Calculations on gaseous AlMe(dmae) (name: (2-dimethylaminoethoxo)(methyl)aluminium) with ωB97X-D3(BJ) yield an Al–C distance (center to ligand) of 1.980 Å, a R_Al–O of 1.764 Å, a R_Al–N of 2.094 Å, a θ(C–Al–N) of 104 degrees, a θ(C–Al–O) of 115 degrees and a θ(N–Al–O) of 87 degrees.

With PBE0-D3(BJ), we obtain for gaseous AlH2(CH3) an aluminum-carbon bond length (central atom to ligand atom) of 1.95 Å, an aluminum-hydrogen bond length (central atom to ligand atom) of 1.589 Å, an intrinsic atomic orbital (IAO) charge on the central Al of 0.86 e and a Q_Bader(Al), central atom of 2.25 e.

With ωB97X-D3(BJ), we obtain for gaseous AlMe(SiMe3)⁺ (singlet, cation of: methyl(trimethylsilyl)aluminium) an Al–C distance (center to ligand) of 1.912 Å, a R_Al–Si of 2.480 Å and a θ(C–Al–Si) of 180 degrees.

With PBE0-D3(BJ), we obtain for gaseous AlEt2Cl a d_Al-C (central atom-ligand bond) of 1.952 Å, a d_Al-Cl (central atom-ligand bond) of 2.116 Å, an IAO charge on the central Al of 1.09 e and a net atomic charge of the central aluminum atom by Bader partitioning of 2.29 e.

Calculations on the reactant complex of the gas-phase ligand exchange AlH(CH3)2 + AlH3 → AlH2(CH3) + AlH2(CH3) (singlet) with ωB97X-D3(BJ) yield an Al–C separation for the bond created by the reaction of 3.85 Å and a MBO of the Al–C bond that forms in the reaction of 0.00.

Calculations on the reactant complex of the gas-phase protolysis Al(CH3)3 + N2H4 → Al(NH2NH)(CH3)2 + CH4 (singlet) with ωB97X-D3(BJ) yield an Al–C distance (bond broken in the reaction) of 1.98 Å, an Al-C Mayer bond order (bond broken by the reaction) of 1.00, a H–N distance (bond broken in the reaction) of 1.01 Å, a H-N Mayer bond order (bond broken by the reaction) of 0.98, an Al–N separation for the bond created by the reaction of 2.08 Å and a MBO of the Al–N bond that forms in the reaction of 0.50.

Calculations on an intermediate of the gas-phase ligand exchange RuCp2 + Al(CH3)3 → Ru(CH3)Cp + Al(CH3)2Cp (singlet, with both the reactant and the product bonds) with ωB97X-D3(BJ) yield an Al–C separation for the bond created by the reaction of 2.19 Å and a MBO of the Al–C bond that forms in the reaction of 0.69.

Calculations on the reactant complex of the gas-phase ligand exchange RhCp(CO)2 + AlCl3 → RhCl(CO)2 + AlCpCl2 (S = 0) with ωB97X-D3(BJ) yield an Al–C separation for the bond created by the reaction of 3.11 Å and a MBO of the Al–C bond that forms in the reaction of 0.05.

Calculations on the reactant complex of the gas-phase ligand exchange Ru(EtCp)(dmpd) + Al(CH3)3 → Ru(EtCp)(CH3) + Al(dmpd)(CH3)2 (singlet; dmpd: 2,4-dimethylpentadienyl) with ωB97X-D3(BJ) yield an Al–C separation for the bond created by the reaction of 2.82 Å and a MBO of the Al–C bond that forms in the reaction of 0.19.

With ωB97X-D3(BJ), we obtain for gaseous AlMe(hfac)⁺ (singlet, cation of: (hexafluoroacetylacetonato)(methyl)aluminium) an Al–C distance (center to ligand) of 1.896 Å, an Al–O distance (center to ligand) of 1.765 Å, a smallest C–Al–O valence angle of 131 degrees, a maximum bond angle θ(C-Al-O) of 132 degrees and a bond angle ∠(O–Al–O) of 97 degrees.

With PBE0-D3(BJ), we obtain for gaseous AlMe2Cl(SMe2) a d_Al-C (central atom-ligand bond) of 1.957 Å, a d_Al-Cl (central atom-ligand bond) of 2.169 Å, a d_Al-S (central atom-ligand bond) of 2.463 Å, an IAO charge on the central Al of 0.95 e and a net atomic charge of the central aluminum atom by Bader partitioning of 2.33 e.

Calculations on gaseous Al(CH3CH(CH3)O)(C2H5)2 with PBE0-D3(BJ) yield an aluminum-carbon bond length (central atom to ligand atom) of 1.954 Å, an aluminum-oxygen bond length (central atom to ligand atom) of 1.697 Å, an intrinsic atomic orbital (IAO) charge on the central Al of 1.22 e and a Q_Bader(Al), central atom of 2.34 e.

Calculations on gaseous Al(CH2SiMe3)Cl2 with PBE0-D3(BJ) yield a d_Al-C (central atom-ligand bond) of 1.915 Å, a d_Al-Cl (central atom-ligand bond) of 2.095 Å, an IAO charge on the central Al of 1.05 e and a net atomic charge of the central aluminum atom by Bader partitioning of 2.35 e.

Calculations on gaseous AlMe(OSiH3) (name: methyl(siloxo)aluminium) with ωB97X-D3(BJ) yield a R_Al–C of 1.967 Å, a R_Al–O of 1.698 Å and a θ(C–Al–O) of 116 degrees.

With ωB97X-D3(BJ), we obtain for gaseous Al(iBu) (name: isobutylaluminium) an Al–C distance (center to ligand) of 1.995 Å.

Calculations on gaseous Al(iPr)Cl2 (name: dichloro(isopropyl)aluminium) with ωB97X-D3(BJ) yield an Al–C distance (center to ligand) of 1.939 Å, an Al–Cl distance (center to ligand) of 2.090 Å, a θ(C–Al–Cl) of 122 degrees and a bond angle ∠(Cl–Al–Cl) of 117 degrees.

With ωB97X-D3(BJ), we obtain for the post-reaction complex for the gas-phase ligand metathesis AlH(CH3)2 + Al(C2H5)3 → AlH(C2H5)(CH3) + Al(C2H5)2(CH3) (S = 0) a Al-C distance (shorter bond that the reaction breaks) of 2.13 Å, a Al-C Mayer bond order (shorter bond that the reaction breaks) of 0.60, a Al-C distance (longer bond that the reaction breaks) of 3.70 Å, a Al-C Mayer bond order (longer bond that the reaction breaks) of 0.00, an Al–C distance for the shorter bond formed in the reaction of 1.96 Å and an aluminum–carbon Mayer bond order for the shorter bond formed during the reaction of 1.09.

Calculations on the entrance-channel complex of the gas-phase Ti(CH3)Cl3 + AlH3 → TiHCl3 + AlH2(CH3) exchange reaction (S = 0) with ωB97X-D3(BJ) yield an Al–C separation for the bond created by the reaction of 3.90 Å and a MBO of the Al–C bond that forms in the reaction of 0.00.

Calculations on the reactant complex of the gas-phase ligand exchange Mo(CH2CHCH2)Cp(CO)2 + AlCl3 → Mo(CH2CHCH2)Cl(CO)2 + AlCpCl2 (S = 0) with ωB97X-D3(BJ) yield an Al–C separation for the bond created by the reaction of 4.10 Å and a MBO of the Al–C bond that forms in the reaction of 0.00.

Calculations on the reactant complex of the gas-phase reaction Al(CH3CH(CH3)O)(CH3)2 + Si(OH)(CH3)(OSiH3)2 → Al(OSi(CH3)(OSiH3)2)(CH3CH(CH3)O)(CH3) + CH4 (singlet; second reactant: a molecular model of a silanol beside a methyl; surface modeled: a low-k organosilicate) with ωB97X-D3(BJ) yield an Al–C distance (bond broken in the reaction) of 1.97 Å, an Al-C Mayer bond order (bond broken by the reaction) of 1.12, a H–O distance (bond broken in the reaction) of 0.96 Å, a H-O Mayer bond order (bond broken by the reaction) of 0.89, an Al–O separation for the bond created by the reaction of 1.96 Å and a MBO of the Al–O bond that forms in the reaction of 0.51.

With ωB97X-D3(BJ), we obtain for an intermediate in the gas-phase ligand-exchange reaction Ni(CH2CHCH2)2 + AlH3 → NiH(CH2CHCH2) + AlH2(CH2CHCH2) (singlet, with both the reactant and the product bonds) an Al–C separation for the bond created by the reaction of 2.03 Å and a MBO of the Al–C bond that forms in the reaction of 0.87.

With ωB97X-D3(BJ), we obtain for the reactant-complex minimum on the gas-phase potential energy surface for Al(CH3)3 + cyclo[NHSiH2NHSiH2] → Al(NHSiH2NHSiH2CH3)(CH3)2 (singlet; second reactant: a molecular model of a silazane ring of two Si; surface modeled: silicon nitride) an Al–C distance (bond broken in the reaction) of 1.98 Å, an Al-C Mayer bond order (bond broken by the reaction) of 1.03, a Si–N distance (bond broken in the reaction) of 1.79 Å, a Si-N Mayer bond order (bond broken by the reaction) of 0.91, an Al–N separation for the bond created by the reaction of 2.06 Å and a MBO of the Al–N bond that forms in the reaction of 0.45.

With ωB97X-D3(BJ), we obtain for gaseous AlMe2(AsH3) (name: (arsine)dimethylaluminium) an Al–C distance (center to ligand) of 1.977 Å, a R_Al–As of 2.607 Å, a smallest As–Al–C valence angle of 100 degrees, a maximum bond angle θ(As-Al-C) of 101 degrees and a bond angle ∠(C–Al–C) of 119 degrees.

Calculations on gaseous AlMe3(NMe3) (name: trimethyl(trimethylamine)aluminium) with ωB97X-D3(BJ) yield an Al–C distance (center to ligand) of 1.982 Å, a R_Al–N of 2.080 Å, a bond angle ∠(C–Al–C) of 115 degrees and a θ(C–Al–N) of 103 degrees.